crystal	space group	system	functional	net moment [μB/atom]
NiS	#131	lattice fixed to that of PtS	DFT-HSE06	0.00